r2SCAN+D3(BJ) gives a S-for-P substitution in CuAl3P2Se2 [P-4m2] (1 in 8) a substitution energy of 0.5 eV. TM gives Au substituting for Co in NbRuCoAg [Pmmm] (1 in 8) (remark: doubtful: it includes the strain energy of another functional's geometry) a substitution energy of 0.0 eV. PET-MAD-S 1.6 (machine-learned potential) gives Ge substituting for In (site 2 of 3) in Ag2In5 [I4/mmm] (1 in 25) a substitution energy of 0.6 eV. HSE06 predicts that Ga substituting for Ta in wolframite-type ScTaO4 [P2/c] (1 in 4) has a substitution energy of 8.9 eV. MACE-MPA-0 (machine-learned potential) predicts that a Co-for-Ni substitution in NiZnAs [F-43m] (1 in 8) has a substitution energy of 0.4 eV. r2SCAN+SOC predicts that S substituting for Ge in GeAs2Te4 [R-3m] (1 in 4) (remark: doubtful: it includes the strain energy of another functional's geometry) has a substitution energy of 1.2 eV. HSE06 predicts that a Sb-for-Bi substitution in Pt9In2Bi [P4/mmm] (1 in 4) has a substitution energy of -0.7 eV. SOGGA gives Mn substituting for V (12-fold site) in LaVOSe2 [C2/m] (1 in 6) (remark: doubtful: it includes the strain energy of another functional's geometry) a substitution energy of 0.8 eV. PBEsol gives a Ga-for-In substitution (site 1 of 2) in BaIn2O4 [P21/m] (1 in 8) a substitution energy of -0.3 eV. TM gives a Br-for-O substitution (site 3 of 4) in Ba2LaCu3O7 [P4mm] (1 in 28) (remark: doubtful: it includes the strain energy of another functional's geometry) a substitution energy of 2.9 eV. optB86b-vdW gives a Pt-for-Cu substitution in Nb4CuSi [P4/mcc] (1 in 4) (remark: doubtful: it includes the strain energy of another functional's geometry) a substitution energy of -1.3 eV. PET-OMat-S (machine-learned potential) predicts that Hf substituting for Zr in Zr2MoGe2 [P4/mbm] (1 in 12) has a substitution energy of 0.2 eV. PBEsol predicts that Co substituting for Mn in VCr2Mn [I4/mmm] (1 in 8) has a substitution energy of 0.6 eV. r2SCAN+rVV10 predicts that As substituting for Te in 1T-SiTe2 [P-3m1] (1 in 36) (remark: doubtful: it includes the strain energy of another functional's geometry) has a substitution energy of 0.6 eV. HSE06 gives a Li-for-Al substitution in Co2AlSi2 [P-3m1] (1 in 6) (remark: doubtful: it includes the strain energy of another functional's geometry) a substitution energy of 1.4 eV. rev-vdW-DF2 gives a Mo-for-P substitution (site 2 of 2) in CaP2N4 [Cc] (1 in 8) (remark: doubtful: it includes the strain energy of another functional's geometry) a substitution energy of 2.4 eV. r2SCAN+SOC predicts that an Au-for-As substitution in tetragonal Cu3AsS4 (1 in 4) (remark: doubtful: it includes the strain energy of another functional's geometry) has a substitution energy of 1.0 eV. vdW-DF-cx predicts that a Ta-for-Nb substitution in TiNbCo4Al2 [P-4m2] (1 in 4) (remark: doubtful: it includes the strain energy of another functional's geometry) has a substitution energy of -0.2 eV. BEEF-vdW gives a Cd-for-Co substitution in CsCl-type CoSi [Pm-3m] (1 in 16) (remark: doubtful: it includes the strain energy of another functional's geometry) a substitution energy of 4.9 eV. HSE06 predicts that In substituting for Zn (4-fold site) in Y2AgZn3Ga4 [P-4m2] (1 in 12) has a substitution energy of 0.0 eV. r2SCAN+D3(BJ) predicts that a Cd-for-Ga substitution in Mg2PtGaO6 [R3] (1 in 4) has a substitution energy of 3.7 eV. AM05 gives Hg substituting for Zn in chalcopyrite ZnSiAs2 [I-42d] (1 in 16) (remark: doubtful: it includes the strain energy of another functional's geometry) a substitution energy of 0.4 eV. HSE06 gives a Zn-for-Ge substitution (next to 4 Ge, 1 Nb, 5 Si and 4 Ti) in Ti3NbGe5Si3 [P2] (1 in 15) a substitution energy of 0.6 eV. r2SCAN gives a Sn-for-Bi substitution in Ca2BiSbO6 [R3] (1 in 4) a substitution energy of 0.1 eV. PBEsol predicts that a Ta-for-Sc substitution in Sc2TiRh5B2 [P4/mbm] (1 in 8) has a substitution energy of 1.7 eV. PBEsol predicts that Ga substituting for Sb in ZrPd2Sb [P63/mmc] (1 in 8) has a substitution energy of -0.3 eV. PET-OMat-S (machine-learned potential) gives a Nb-for-As substitution (3-fold site) in As2Se3 [C2/m] (1 in 12) (remark: doubtful: it includes the strain energy of another functional's geometry) a substitution energy of -0.8 eV. PBEsol gives Si substituting for Ga in In3Ga2P2Sb3 [C2] (1 in 6) (remark: doubtful) a substitution energy of 1.2 eV. r2SCAN+SOC gives a Tl-for-Al substitution in Ni4AlGe [Pmc21] (1 in 4) (remark: doubtful: it includes the strain energy of another functional's geometry) a substitution energy of 2.8 eV. optPBE-vdW predicts that a Zr-for-Ta substitution in TaNb2Ge6 [C222] (1 in 4) (remark: doubtful: it includes the strain energy of another functional's geometry) has a substitution energy of -1.1 eV. PET-OMAD-S (machine-learned potential) predicts that a Ga-for-B substitution in CaNi4B [P6/mmm] (1 in 6) has a substitution energy of 1.3 eV. LDA predicts that a Zr-for-Hf substitution (site 1 of 2) in Hf4C2AsTe [P-6m2] (1 in 16) (remark: doubtful: it includes the strain energy of another functional's geometry) has a substitution energy of -0.1 eV.